Simulation summary

At the r2SCAN+U level, orthorhombic CaFeO(AsO4) (P212121) shows an E_form of -2.11 eV atom⁻¹.

At the r2SCAN level, CuMgOF2 (P2/m) shows an E_form of -2.57 eV atom⁻¹.